First-principles data

With r²SCAN, we obtain for C diffusion along the Σ11 symmetric tilt grain boundary of fcc Ir with boundary plane (113) and tilt axis [1-10] (remark: this method missed its lab check) an energy of substitutional C relative to the lowest-energy C configuration there of 0.52 eV and an energy difference between interstitial C and the most stable state of C there of 0.00 eV.
Calculations on C diffusion along the coincidence interface of Ru(0001) with N-terminated wurtzite AlN(000-1) (near-coincidence 4:3 cell, rotated through 30°, AlN layer under 0.5% and 0.5% in-plane strain) with RPBE (remark: the same calculation in r2SCAN missed its lab check; an idealized interface) yield an energy of substitutional C relative to the lowest-energy C configuration there of 0.67 eV and an energy difference between interstitial C and the most stable state of C there of 0.00 eV.
With RPBE, we obtain for C diffusion along the coincidence interface of Cu(001) with TiN(001) (matched at 13:9 surface cells, rotated by 33.7°, TiN strained by 1.5% and 1.5%) (remark: the same calculation in r2SCAN missed its lab check; an idealized interface) an energy of substitutional C relative to the lowest-energy C configuration there of 0.04 eV and an energy difference between interstitial C and the most stable state of C there of 0.00 eV.
Calculations on carbon diffusion along the (11-21)[1-100] symmetric tilt grain boundary in hexagonal close-packed ruthenium with RPBE (remark: the same calculation in r2SCAN missed its lab check) yield an energy of substitutional C relative to the lowest-energy C configuration there of 1.26 eV and an energy difference between interstitial C and the most stable state of C there of 0.00 eV.
With RPBE, we obtain for C diffusion along the Σ17 (530)[001] symmetric tilt grain boundary in bcc Mo (remark: the same calculation in r2SCAN missed its lab check) an energy of substitutional C relative to the lowest-energy C configuration there of 1.41 eV and an energy difference between interstitial C and the most stable state of C there of 0.00 eV.